Q: What does DFT-r2SCAN give for HgAgAsS$_{3}$ (No. 9)?
A: The mean Bader basin volume (Ag) is 21.0 Å³, the mean Bader basin volume (Hg) is 23.6 Å³, the mean Bader basin volume (As) is 19.2 Å³ and the mean Bader basin volume (S) is 24.1 Å³.

Q: What does DFT-r2SCAN give for SnIn$_{3}$Cu (No. 12)?
A: The mean Bader basin volume (Cu) is 15.4 Å³, the mean Bader basin volume (In) is 25.4 Å³ and the mean Bader basin volume (Sn) is 25.5 Å³.

Task: estimate the DFT-r2SCAN result for Fe2Ni8Pd (C2/m).
Answer: mean Bader basin volume (Fe) 10.3 Å³, mean Bader basin volume (Ni) 11.0 Å³ and mean Bader basin volume (Pd) 14.7 Å³

Task: estimate the r2SCAN+rVV10 result for rhombohedral Ba8Bi3AsBr4 (R-3m).
Answer: mean Bader basin volume (Ba) 31.4 Å³, mean Bader basin volume (Bi) 60.0 Å³, mean Bader basin volume (As) 50.5 Å³ and mean Bader basin volume (Br) 45.0 Å³

Task: estimate the DFT-r2SCAN result for Au$_{2}$Ag$_{3}$Sc$_{3}$ (No. 189).
Answer: mean Bader basin volume (Sc) 11.3 Å³, mean Bader basin volume (Ag) 23.5 Å³ and mean Bader basin volume (Au) 26.2 Å³

Q: What does r2SCAN+rVV10 give for SnBiNaS$_{3}$ (No. 11)?
A: The mean Bader basin volume (Na) is 9.5 Å³, the mean Bader basin volume (Bi) is 21.2 Å³, the mean Bader basin volume (Sn) is 25.6 Å³ and the mean Bader basin volume (S) is 31.4 Å³.

Q: What does r2SCAN+rVV10 give for Ni$_{2}$AsTe$_{2}$ (No. 194)?
A: The mean Bader basin volume (Ni) is 11.7 Å³, the mean Bader basin volume (As) is 17.6 Å³ and the mean Bader basin volume (Te) is 29.3 Å³.

Q: What does DFT-r2SCAN give for Al$_{3}$Ru$_{4}$P (No. 47)?
A: The mean Bader basin volume (Ru) is 19.2 Å³, the mean Bader basin volume (Al) is 4.9 Å³ and the mean Bader basin volume (P) is 12.1 Å³.

Task: estimate the DFT-r2SCAN result for Zn$_{3}$RuZr$_{4}$ (No. 123).
Answer: mean Bader basin volume (Zr) 15.7 Å³, mean Bader basin volume (Ru) 22.9 Å³ and mean Bader basin volume (Zn) 19.6 Å³

Q: What does r2SCAN+rVV10 give for Bi$_{4}$Pd$_{2}$Ba$_{3}$ (No. 12)?
A: The mean Bader basin volume (Ba) is 29.2 Å³, the mean Bader basin volume (Pd) is 28.2 Å³ and the mean Bader basin volume (Bi) is 39.2 Å³.

Q: What does DFT-r2SCAN give for Pa$_{3}$Cs$_{4}$Si$_{4}$O$_{17}$ (No. 12)?
A: The mean Bader basin volume (Cs) is 36.4 Å³, the mean Bader basin volume (Pa) is 16.6 Å³, the mean Bader basin volume (Si) is 2.8 Å³ and the mean Bader basin volume (O) is 17.5 Å³.

Q: What does r2SCAN+rVV10 give for TaSr$_{3}$As$_{3}$O (No. 62)?
A: The mean Bader basin volume (Sr) is 20.1 Å³, the mean Bader basin volume (Ta) is 17.1 Å³, the mean Bader basin volume (As) is 42.0 Å³ and the mean Bader basin volume (O) is 17.3 Å³.

Q: What does DFT-r2SCAN give for Zn$_{2}$CuRh (No. 225)?
A: The mean Bader basin volume (Rh) is 17.1 Å³, the mean Bader basin volume (Cu) is 12.0 Å³ and the mean Bader basin volume (Zn) is 11.3 Å³.

Q: What does DFT-r2SCAN give for Pt$_{2}$RuSc$_{4}$ (No. 166)?
A: The mean Bader basin volume (Sc) is 11.2 Å³, the mean Bader basin volume (Ru) is 22.4 Å³ and the mean Bader basin volume (Pt) is 33.1 Å³.

Task: estimate the r2SCAN+rVV10 result for ThLiKTe$_{3}$ (No. 63).
Answer: mean Bader basin volume (K) 23.0 Å³, mean Bader basin volume (Li) 3.8 Å³, mean Bader basin volume (Th) 24.0 Å³ and mean Bader basin volume (Te) 51.0 Å³

Q: What does DFT-r2SCAN give for Bi$_{3}$AuNi (No. 12)?
A: The mean Bader basin volume (Ni) is 13.7 Å³, the mean Bader basin volume (Au) is 25.9 Å³ and the mean Bader basin volume (Bi) is 27.5 Å³.

Q: What does DFT-r2SCAN give for Zn$_{2}$Hf$_{3}$ (No. 123)?
A: The mean Bader basin volume (Hf) is 18.5 Å³ and the mean Bader basin volume (Zn) is 18.9 Å³.

Task: estimate the DFT-r2SCAN result for NiPt (Cm).
Answer: mean Bader basin volume (Ni) 10.3 Å³ and mean Bader basin volume (Pt) 16.2 Å³

Q: What does r2SCAN+rVV10 give for C$_{30}$H$_{28}$N$_{4}$ (No. 2)?
A: The mean Bader basin volume (C) is 9.7 Å³, the mean Bader basin volume (H) is 6.8 Å³ and the mean Bader basin volume (N) is 16.6 Å³.

Task: estimate the DFT-r2SCAN result for AgSr$_{5}$O$_{6}$ (No. 12).
Answer: mean Bader basin volume (Ag) 18.8 Å³, mean Bader basin volume (Sr) 16.6 Å³ and mean Bader basin volume (O) 16.0 Å³

Task: estimate the r2SCAN+rVV10 result for Re$_{3}$Te$_{4}$Br (No. 2).
Answer: mean Bader basin volume (Re) 15.7 Å³, mean Bader basin volume (Te) 32.6 Å³ and mean Bader basin volume (Br) 34.3 Å³

Task: estimate the DFT-r2SCAN result for Cu$_{2}$Pd$_{2}$Hf$_{3}$As$_{4}$ (No. 6).
Answer: mean Bader basin volume (Hf) 14.1 Å³, mean Bader basin volume (Pd) 18.4 Å³, mean Bader basin volume (Cu) 13.1 Å³ and mean Bader basin volume (As) 21.6 Å³

Q: What does r2SCAN+rVV10 give for Na$_{6}$I$_{5}$Cl (No. 12)?
A: The mean Bader basin volume (Na) is 10.1 Å³, the mean Bader basin volume (I) is 54.0 Å³ and the mean Bader basin volume (Cl) is 40.0 Å³.

Q: What does DFT-r2SCAN give for superhydrous phase B (Mg$_{10}$Si$_{3}$O$_{18}$H$_{4}$) (No. 58)?
A: The mean Bader basin volume (Mg) is 4.5 Å³, the mean Bader basin volume (H) is 1.5 Å³, the mean Bader basin volume (Si) is 2.8 Å³ and the mean Bader basin volume (O) is 13.9 Å³.

Task: estimate the r2SCAN+rVV10 result for Ir$_{2}$SrBaSi$_{2}$ (No. 99).
Answer: mean Bader basin volume (Ba) 35.0 Å³, mean Bader basin volume (Sr) 28.5 Å³, mean Bader basin volume (Ir) 22.6 Å³ and mean Bader basin volume (Si) 23.3 Å³

Q: What does DFT-r2SCAN give for PdMoTa$_{6}$ (No. 139)?
A: The mean Bader basin volume (Ta) is 16.8 Å³, the mean Bader basin volume (Mo) is 18.4 Å³ and the mean Bader basin volume (Pd) is 18.8 Å³.

Task: estimate the r2SCAN+rVV10 result for LiPd2S3 (R-3m).
Answer: mean Bader basin volume (Li) 4.5 Å³, mean Bader basin volume (Pd) 18.7 Å³ and mean Bader basin volume (S) 23.4 Å³

Task: estimate the DFT-r2SCAN result for Ti5Mn4Pd (P4/mmm).
Answer: mean Bader basin volume (Ti) 10.3 Å³, mean Bader basin volume (Mn) 16.8 Å³ and mean Bader basin volume (Pd) 20.1 Å³

Q: What does DFT-r2SCAN give for Sc$_{2}$O$_{2}$S (No. 194)?
A: The mean Bader basin volume (Sc) is 8.9 Å³, the mean Bader basin volume (O) is 12.9 Å³ and the mean Bader basin volume (S) is 23.9 Å³.

Task: estimate the DFT-r2SCAN result for La$_{2}$SbS$_{5}$ (No. 55).
Answer: mean Bader basin volume (La) 20.2 Å³, mean Bader basin volume (Sb) 17.7 Å³ and mean Bader basin volume (S) 25.2 Å³

Task: estimate the r2SCAN+rVV10 result for Ba$_{3}$TlBr$_{7}$ (No. 63).
Answer: mean Bader basin volume (Tl) 33.2 Å³, mean Bader basin volume (Ba) 28.5 Å³ and mean Bader basin volume (Br) 41.0 Å³

Task: estimate the DFT-r2SCAN result for Sn$_{4}$P$_{3}$ (No. 166).
Answer: mean Bader basin volume (Sn) 22.6 Å³ and mean Bader basin volume (P) 24.3 Å³